Simulation summary

1. Sc$_4$GeTe$_4$ (C2/m): r²SCAN+rVV10 formation energy from the elements -1.34 eV atom⁻¹
2. KBa$_7$Sb$_3$Te$_3$ (R3): HSE06 calculated E$_{gap}$ 1.75 eV